Calculated properties

We ran SevenNet-0 (machine-learned potential) on trigonal InAl$_{2}$P$_{2}$Sb (P3m1) and found that its heat of formation is -0.34 eV per atom.